α-cristobalite SiO2(101) surface with 4.9 single silanol groups per nm², band of the bend of OH bonded to Si (mixed with the Si-O stretch of OH bonded to Si; motion of the slab's own bonds; the 3rd highest in wavenumber of 3 such; one mode per cell) at the reacting site after the step O-H* + HfCp(NMe2)3 → O-Hf(C5H5)(NMe2)2* + HNMe2, 1.6 nm² cell | r2SCAN+rVV10 (remark: such values missed their lab check in r2SCAN+rVV10; the product may have lower forms) | harmonic normal-mode frequency 986 cm^-1